Simulation summary

Task: estimate the r2SCAN+rVV10 result for a cubic TaN(100)/ScPtSb(100) junction.
Answer: shortest film–substrate distance 2.06 angstrom and interface dipole Δ -1.07 eV